Hf1 Mg1 Ni1 Zn1 [F-43m, cubic], (110) face, 11.1-Å-thick slab | DFT-LDA | density of states within about 0.2 eV of the Fermi level: 0.625 states/eV per atom
Mo1 Se1 Te3 Ti1 [P-1, triclinic] | HSE06 hybrid DFT | density of states within about 0.4 eV of the Fermi level: 0.374 states/eV per atom
L12-ordered CrPt3, gallium incorporated on the platinum sublattice, 1 of 24 replaced | DFT (PBEsol) (remark: doubtful) | substitution energy: -0.86 eV
O6 Ta2 V1 [C2/m, monoclinic] | HSE06 hybrid DFT | calculated band gap: 2.48 eV
Li8O2Br3Cl [Amm2] | vdW-DF3-opt2 | calculated band gap: 4.65 eV
Ge2 N8 Si3 Sn1 [Imm2, orthorhombic], oxygen incorporated on the nitrogen sublattice (next to 2 Ge and 2 Si), 1 of 16 replaced | r2SCAN meta-GGA | substitution energy: -0.47 eV
ScZrRuGa [P4mm] | BEEF-vdW | density of states within about 0.4 eV of the Fermi level: 0.447 states/eV per atom
F6 Li2 Nb1 [P-31m, trigonal], (10-10) face, 17.1-Å-thick slab | r2SCAN meta-GGA | surface energy: 0.36 J/m2
Ag4 Pd5 Zn1 [P4/mmm, tetragonal] | PET-OMAD-S (machine-learned potential) | elastic constant C44: 77.22 GPa | Poisson's ratio (Hill average): 0.378 | longitudinal speed of sound in a polycrystal: 4.185 km/s | transverse speed of sound in a polycrystal: 1.855 km/s | elastic Debye temperature: 251.7 K
Fe1 Hf3 Mn2 [P4/mmm, tetragonal] | WC (remark: doubtful: it includes the strain energy of another functional's geometry) | formation energy: -0.20 eV/atom
K1 O5 Ru1 Sr2 [Immm, orthorhombic], (010) face, 6.1-Å-thick slab | HSE06 hybrid DFT (remark: not the ground state) | electron affinity: 3.09 eV
Hf1 Si4 Zr1 [P-1, triclinic] | DFT (PBEsol) | volume: 16.1 Å³/atom
γ-TiAl [P4/mmm], As substituting for Al, 6.25% As | PBEsol+DMFT | largest lasting moment of a d shell in the paramagnet: 0.272 μB | largest instantaneous moment of a d shell: 1.656 μB
lead(II) oxide [P63mc, hexagonal], 2D sheet, 4 ML | HSE06 hybrid DFT (remark: doubtful) | electron affinity: 2.13 eV
Cl6 K2 Sc1 Tl1 [R3, rhombohedral], rubidium incorporated on the potassium sublattice (site 1 of 2), 1 of 8 replaced | HSE06 hybrid DFT (remark: doubtful: it includes the strain energy of another functional's geometry) | substitution energy: 0.01 eV
Mn3 Ru3 V2 [R3m, rhombohedral], neutral vacant manganese site (next to 1 Mn, 7 Ru and 6 V), 32-atom cell, chemical potentials of the pure elements | r2SCAN meta-GGA (remark: doubtful) | formation energy: 1.71 eV